Computed values

Crystal; Space group; Functional; Mean bond length at the Pb site for 4-fold coordination [Å]
PbSnSi4Ge6; P1, triclinic; DFT (PBEsol); 2.664